{"formula": "ZnV2O4", "sg": "I41/a", "case": "bands: r2scan, kelvin: 600", "xc": "r²SCAN+DMFT on the frontier bands at 600 K, paramagnetic", "calculated paramagnetic-state energy gap from dynamical mean-field theory applied to the frontier bands [eV]": 1.7, "long-lived μ_loc (DMFT, frontier bands) [μB]": 2}